- pseudomorphic Re on bare ZrN(100), 2 monolayers: r²SCAN+rVV10 work function (WF) 4.52 eV, d_min(first layer–N_sub) 2.10 Å, atoms-in-molecules (AIM) charge per atom of the first layer 0.01 e, layer-resolved Hirshfeld spin moment per atom of the top layer, absolute value 0.00 Bohr magnetons, surface-layer d-band centre with respect to the Fermi level -0.96 eV
- a-In-Ga-O (cation ratio In:Ga = 1:1), Ga atom (bonded to 5 O; 3.62 Å from the defect) at an O vacancy (charge +2; the missing O was bonded to 1 In and 2 Ga; nearest metals Ga at 1.9 Å, In at 2.5 Å, Ga at 2.7 Å, In at 3.4 Å and Ga at 3.5 Å): LAK on r²SCAN geometries (remark: such values missed their lab check; a learned potential made the glass; includes a lasting rearrangement of the glass; the sign means little, as η is near 1) ⁷¹Ga quadrupole coupling constant (C_Q) -12.5 MHz
- elementary step Mo(HF)NF4* → MoNF4* + HF* on the Mo/N termination of β-Mo2N(001): harmonic transition-state theory on r²SCAN+rVV10//rev-vdW-DF2 (remark: the same calculation in rev-vdW-DF2 missed its lab check on barriers; may include the slab's own magnetism) decadic logarithm of the forward rate coefficient in s⁻¹ at 200 °C 9.4, decadic logarithm of the forward rate coefficient in s⁻¹ at 300 °C 10.1, decadic logarithm of the forward rate coefficient in s⁻¹ at 400 °C 10.6, base-10 logarithm of the per-site reverse rate constant in s⁻¹ at 300 °C and unit coverages -0.4
- bare Cu(111), reaction C6H13S* + H2 → HexSH + H* at a full inhibitor layer of hexanethiol (bound by HexSH → C6H13S* + ½ H2; 6.1 per nm²), 1.48 nm² cell: RPBE//r²SCAN+rVV10 (remark: r2SCAN+rVV10 missed its lab check on layers' densities and losses; a higher saddle may lie on the way) ΔETS (vs. separated reactants) 1.61 eV, max ΔE‡ from a minimum on the path 0.77 eV